When Y3IrSn2 in Pnma is calculated with r²SCAN, the E_f is -0.90 eV per atom.
When CsRbSnSe₃ in No. 12 is calculated with r²SCAN+rVV10, the density-of-states mass of conduction electrons is 1.3 m_0, the conduction-band effective DOS at 300 K is 3.5e+19 per cm³, the energy separation between the two lowest conduction bands is 0.08 eV, the hole eff. mass is 1.6 m_0, the mdh* is 5.2 m_0 and the effective density of states in the valence band at 300 K is 2.9e+20 per cm³.
When Cs₃ReCl₈ in No. 186 is calculated with r²SCAN+rVV10, the E_hull is 83 meV atom⁻¹, the atomization energy per atom is 3.36 eV per atom, the mass per unit volume is 3.78 g/cm³ and the ΔEf with SOC is -1.618 eV per atom.
We ran r²SCAN+rVV10 on RbLiZrTe₃ in No. 11 and found that its average QTAIM atomic volume of Rb is 29.4 Å^3, its average QTAIM atomic volume of Li is 3.8 Å^3, its average QTAIM atomic volume of Zr is 15.3 Å^3 and its average QTAIM atomic volume of Te is 48.3 Å^3.